Calculated properties

compound, symmetry, system, functional, result, measured
O4RhTa, "I41md, tetragonal", -, DFT (r2SCAN), calculated density 8.58 g/cm³; crystal binding energy relative to isolated atoms 6.31 eV atom⁻¹, -
GeSSe, "Pmmn, orthorhombic", -, r2SCAN+rVV10, calculated density 4.26 g/cm³; decomposition energy ΔE_d (compound minus competing phases) 42 meV atom⁻¹; crystal binding energy relative to isolated atoms 3.59 eV atom⁻¹, GeSSe (α): density = 4 g/cm³
Co2ZnSi, Fm-3m, -, DFT (r2SCAN), calculated density 8.11 g/cm³; crystal binding energy relative to isolated atoms 4.14 eV atom⁻¹; Fermi-level density of states 0.299 per eV per atom, -
C4HfNb4Sn, "R3m, rhombohedral", -, DFT (r2SCAN), calculated density 8.94 g/cm³; decomposition energy ΔE_d (compound minus competing phases) 8 meV atom⁻¹; crystal binding energy relative to isolated atoms 7.28 eV atom⁻¹; Fermi-level density of states 0.32 per eV per atom, -
MoPb2Zr6, "P-62m, hexagonal", -, DFT-PBE, calculated density 8.53 g/cm³; decomposition energy ΔE_d (compound minus competing phases) 25 meV atom⁻¹; crystal binding energy relative to isolated atoms 5.64 eV atom⁻¹; Fermi-level density of states 0.88 per eV per atom, -
InSbTe2, I41/amd, -, DFT (r2SCAN), calculated density 6.50 g/cm³; decomposition energy ΔE_d (compound minus competing phases) 118 meV atom⁻¹; crystal binding energy relative to isolated atoms 2.56 eV atom⁻¹; Fermi-level density of states 0.28 per eV per atom, -
Li5NdB16O28, P1, -, DFT (r2SCAN), calculated density 2.75 g/cm³; decomposition energy ΔE_d (compound minus competing phases) 35 meV atom⁻¹, -
CuGaNa2P2, "Pmmn, orthorhombic", -, r2SCAN+rVV10, calculated density 3.46 g/cm³; decomposition energy ΔE_d (compound minus competing phases) 10 meV atom⁻¹; crystal binding energy relative to isolated atoms 3.22 eV atom⁻¹, -
AgS3ScZn, "R3m, rhombohedral", -, DFT-PBEsol, calculated density 4.24 g/cm³, -
NRhTi3, "P4/mmm, tetragonal", -, DFT (r2SCAN), calculated density 6.57 g/cm³; crystal binding energy relative to isolated atoms 6.02 eV atom⁻¹; Fermi-level density of states 0.476 per eV per atom, -
IIn2LiTe3, "Cm, monoclinic", -, r2SCAN+rVV10, calculated density 4.98 g/cm³; decomposition energy ΔE_d (compound minus competing phases) 33 meV atom⁻¹; crystal binding energy relative to isolated atoms 2.92 eV atom⁻¹, -
Al2Pt2Sr, "I4/mmm, tetragonal", -, DFT-PBEsol, calculated density 9.07 g/cm³; Fermi-level density of states 0.45 per eV per atom, -
YSiB, Pmmm, -, DFT (r2SCAN), calculated density 4.64 g/cm³; crystal binding energy relative to isolated atoms 5.66 eV atom⁻¹; Fermi-level density of states 0.204 per eV per atom, -
AuSbTe, "P-3m1, trigonal", -, r2SCAN+rVV10, calculated density 9.80 g/cm³; crystal binding energy relative to isolated atoms 3.09 eV atom⁻¹; Fermi-level density of states 0.435 per eV per atom, -
CRh3Sc, "Pm-3m, cubic", -, DFT (r2SCAN), calculated density 9.01 g/cm³; crystal binding energy relative to isolated atoms 6.14 eV atom⁻¹; Fermi-level density of states 0.09 per eV per atom, -
BaIn2Po4, "I422, tetragonal", -, r2SCAN+rVV10, calculated density 7.20 g/cm³; decomposition energy ΔE_d (compound minus competing phases) 10 meV atom⁻¹; crystal binding energy relative to isolated atoms 3.22 eV atom⁻¹, -
BaPd2Te2, "I4/mmm, tetragonal", -, DFT-PBE, calculated density 7.57 g/cm³; decomposition energy ΔE_d (compound minus competing phases) 84 meV atom⁻¹; crystal binding energy relative to isolated atoms 3.65 eV atom⁻¹; Fermi-level density of states 0.56 per eV per atom, -
Zn2PBr, Pna21, -, DFT (r2SCAN), calculated density 4.27 g/cm³; decomposition energy ΔE_d (compound minus competing phases) 3 meV atom⁻¹; crystal binding energy relative to isolated atoms 2.49 eV atom⁻¹, -
CdLuNaTe3, "Cmcm, orthorhombic", -, r2SCAN+rVV10, calculated density 6.25 g/cm³; decomposition energy ΔE_d (compound minus competing phases) 84 meV atom⁻¹; crystal binding energy relative to isolated atoms 3.51 eV atom⁻¹, -
Pb2GaNbO6, Amm2, no spin, DFT (r2SCAN), calculated density 8.68 g/cm³; crystal binding energy relative to isolated atoms 5.25 eV atom⁻¹, -
BiLiS2, "I41/amd, tetragonal", -, DFT (r2SCAN), calculated density 5.38 g/cm³; decomposition energy ΔE_d (compound minus competing phases) 12 meV atom⁻¹; crystal binding energy relative to isolated atoms 3.28 eV atom⁻¹, -
MgO4W, "C2/m, monoclinic", -, r2SCAN+rVV10, calculated density 5.67 g/cm³; decomposition energy ΔE_d (compound minus competing phases) 70 meV atom⁻¹; crystal binding energy relative to isolated atoms 6.23 eV atom⁻¹, MgO4W (P2/c): density = 6.89 g/cm³
B2Co2NTh, "I4/mmm, tetragonal", -, DFT (r2SCAN), calculated density 9.83 g/cm³; decomposition energy ΔE_d (compound minus competing phases) 66 meV atom⁻¹; crystal binding energy relative to isolated atoms 6.17 eV atom⁻¹; Fermi-level density of states 0.43 per eV per atom, -
Cl6CsThTl, "F-43m, cubic", -, r2SCAN+rVV10, calculated density 4.56 g/cm³; decomposition energy ΔE_d (compound minus competing phases) 56 meV atom⁻¹; crystal binding energy relative to isolated atoms 4.16 eV atom⁻¹, -